Calculated properties

formula; symmetry; system; method; result
NbMoAs2; No. 187; shear strain of +3.6% between the [1-100] and [11-20] directions; DFT-PBEsol; "average distance from each atom to its closest neighbor 2.580 Å; minimum first-shell distance around As 2.552 Å; largest As–ligand distance in the first coordination shell 2.702 Å"
LaLuAl2O6; No. 121; at the lattice parameters of LaBiAl2O6; DFT-r2SCAN; "average distance from each atom to its closest neighbor 2.016 Å; average nearest-neighbor distance at the 12-coordinate Lu site 2.678 Å"
Ga3AlN3P; No. 156; shear strain of +4.5% between the [11-20] and [1-100] directions; DFT-PBEsol; "average distance from each atom to its closest neighbor 1.977 Å; minimum first-shell distance around Ga 1.950 Å; largest Ga–ligand distance in the first coordination shell 2.216 Å"
ordered SnS1.5Se0.5; No. 156; at the lattice parameters of W2S3Se; PBE+D3(BJ); average distance from each atom to its closest neighbor 2.598 Å
TiTaCN; No. 123; at the lattice parameters of TiHfCN; DFT-PBE; "average distance from each atom to its closest neighbor 2.217 Å; average nearest-neighbor distance at the 6-coordinate Ta site 2.228 Å"
A7 Sb; -; (0001)-plane biaxial strain: +1%, cell clamped out of plane; DFT-PBEsol; "average distance from each atom to its closest neighbor 2.944 Å; minimum first-shell distance around Sb 2.944 Å; largest Sb–ligand distance in the first coordination shell 3.326 Å"
TiSiC2; No. 156; at the lattice parameters of ZrSiC2; DFT-PBEsol; "average distance from each atom to its closest neighbor 2.013 Å; average nearest-neighbor distance at the 4-coordinate Ti site 2.086 Å"
ordered Hf0.25Ti0.75O2; No. 12; shear strain of +2.4% between the [001] and [010] directions; DFT-r2SCAN; "average distance from each atom to its closest neighbor 1.962 Å; minimum first-shell distance around Hf 2.051 Å; largest Hf–ligand distance in the first coordination shell 2.066 Å"
TiZr2NbSi4; No. 47; (001)-plane biaxial strain: +2.4%, cell clamped out of plane; DFT-PBEsol; "average distance from each atom to its closest neighbor 2.655 Å; minimum first-shell distance around Si 2.607 Å; largest Si–ligand distance in the first coordination shell 3.088 Å"
SnTiSe4; -; isolated sheet; DFT-PBEsol; "average distance from each atom to its closest neighbor 2.583 Å; thickness between the outermost atoms 3.149 Å; cell parameter a 3.578 Å; b-axis length 6.523 Å; average nearest-neighbor distance at the 6-coordinate Sn site 2.702 Å"
CoAg2Cu; No. 25; (001)-plane biaxial strain: +3%, cell clamped out of plane; DFT-PBEsol; "average distance from each atom to its closest neighbor 2.659 Å; minimum first-shell distance around Co 2.666 Å; largest Co–ligand distance in the first coordination shell 2.798 Å"
ScCd2; No. 227; at the lattice parameters of ScAl2; DFT-r2SCAN; "average distance from each atom to its closest neighbor 2.825 Å; average nearest-neighbor distance at the 6-coordinate Cd site 2.671 Å"
CrVO4-type FeVO4; -; at the lattice parameters of FePO4; DFT-PBE; "average distance from each atom to its closest neighbor 1.743 Å; average nearest-neighbor distance at the 4-coordinate V site 1.717 Å"
TiReFeIr; P4mm; on the lattice of TiReFeCo; DFT (LDA); "average distance from each atom to its closest neighbor 2.459 Å; average nearest-neighbor distance at the 14-coordinate Ir site 2.708 Å"
Zn2SiO4-II; -; (001)-plane biaxial strain: +1.5%, cell clamped out of plane; DFT-r2SCAN; "average distance from each atom to its closest neighbor 1.744 Å; minimum first-shell distance around Si 1.647 Å; largest Si–ligand distance in the first coordination shell 1.647 Å"
Ga2Al2P3As; No. 6; [100] axis strained by +3.6%, remaining dimensions unchanged; DFT-PBEsol; "average distance from each atom to its closest neighbor 2.393 Å; minimum first-shell distance around Ga 2.373 Å; largest Ga–ligand distance in the first coordination shell 2.484 Å"